First-principles data

DFT-HSE06 predicts that SbBr3 in #12 has a theoretical VBM–CBM gap of 2.8 eV.